Zr2In2CN3 in P4/mmm by DFT (LDA) (remark: doubtful: it includes the strain energy of another functional's geometry) => alloy formation enthalpy from the Pm-3m parent compounds In4CN3 and Zr4CN3 106.7 meV atom⁻¹